Computed values

KY2AgO5 (P4/mbm), neutral O vacancy | r2SCAN meta-GGA | total magnetic moment change ΔM upon vacancy formation 2 μB
Cu3PO4 (I-42m) | r2SCAN meta-GGA | total magnetic moment per atom 0.00 Bohr magnetons per atom
MoO2Cl2 (Fmm2) | r2SCAN+rVV10 | density 3.17 g/cm^3 | E_hull (compound itself excluded from the hull) -36 meV/atom | cohesive energy 4.52 eV per atom; vs observed: MoO2Cl2 (phase not stated): density 3.31 g/cm³ (290 K)
AcAl2N3 (Cmc2_1), V_N (q = 0) defect | r2SCAN meta-GGA | total magnetic moment change ΔM upon vacancy formation 1 μB
Na2Ba3Ca5B6N12 (R-3m) | HSE06 hybrid DFT | average volume per atom 15.5 A^3/atom
Ba24Zr3RuO31S (P4mm) | r2SCAN, Reuss's bound at 300 K | r2SCAN Reuss-averaged bulk modulus at 300 K 71.1 GPa
hexagonal Ni3Sn (10-10), slab: large | BEEF-vdW, on RPBE's structures | H adsorption energy (BEEF-vdW) -0.35 eV | S adsorption energy (BEEF-vdW) -1.54 eV | hydrogen adsorption energy minus sulfur adsorption energy with the BEEF-vdW functional 1.19 eV
Sr23HgZr4O32 (110) (Cmmm) | r2SCAN meta-GGA | γ_surf 0.62 J m-2